[r2SCAN+rVV10] bilayer of GaSe-type GaInTe2 (Te-In-Ga-Te from the bottom) on GaSe-type GaInTe2 (Te-Ga-In-Te from the bottom) with its upper layer shifted 1/6 of the cell's long diagonal from AbbA AbbA stacking, sites lettered from the bottom, anions in capitals, AbbA BccB is at 1/3 (remark: not checked against measurements): energy relative to AbbA BccB stacking = 54.75 meV per unit cell, interlayer spacing between the facing atomic planes = 3.901 Å, electrostatic potential step (vacuum above minus below) = -3.7 mV